Simulation summary

Crystal; Symmetry; Case; observed; Theory; Remark; Result
Fe1 Mg1 Pd1 Pt1; Pmm2, #25; -; -; r²SCAN; -; average volume per atom 14.7 A^3/atom
α-oxygen; C2/m, #12; C2/c starting geometry; -; r²SCAN; doubtful: it includes the strain energy of another functional's geometry; ΔE relative to C2/m -1.92 meV/atom
Hf1 S3 Se1 Sn1; Cm, #8; -2.4% strain applied along the [010] axis; -; r²SCAN; -; DOS within ~0.2 eV of E_F 0.080 states/eV per atom
CdGeO3; R-3c; -; CdGeO3 (diopside type, C2/c): density 5.7 g/cm³ (direct density measurement); r²SCAN; -; "density ρ 7.458 g/cc; mean NN distance 1.972 angstrom; lattice parameter a 5.274 angstrom; lattice constant c 12.92 angstrom; avg. NN distance at the Cd site (3 neighbors) 2.205 angstrom"
Al3 As4 Ga2 P1; Imm2, #44; lattice parameters set to In2Al3PAs4 values; -; GW (G0W0@r²SCAN); -; theoretical direct gap E_g,dir 1.803 eV
Pd6NiAl2; Fmmm; -; -; LDA; -; DOS within ~0.2 eV of E_F 0.611 states/eV per atom
Ba1 Ca1 O6 Ru2; Pmn21, #31; P = 5 GPa; -; PBEsol+DMFT; -; theoretical energy band gap 0.00 eV
Ni1 S6 Ti3; R-3, #148; biaxial ε_∥ = -0.8%, (0001) plane; -; r²SCAN; -; "DOS within ~0.2 eV of E_F 0.341 states/eV per atom; E(ε) − E(0) 1.543 meV/atom; mean in-plane stress (negative in compression) -1.580 GPa"
Fe3 In4; C2/m, #12; -; -; GGA-PBEsol; -; formation energy 0.20 eV atom⁻¹
Ge5 O16 Si3; P1, #1; P = 1.5 GPa; -; GGA-PBEsol; -; theoretical direct gap E_g,dir 4.050 eV
Al3 Ga1 Ge4 Se4; C2/m, #12; -; -; r²SCAN+D3(BJ); -; average volume per atom 24.1 A^3/atom
C24H12Cl4N4O2S8; P-1, #2; P = 1.5 GPa; -; r²SCAN+D3(BJ); -; theoretical energy band gap 0.00 eV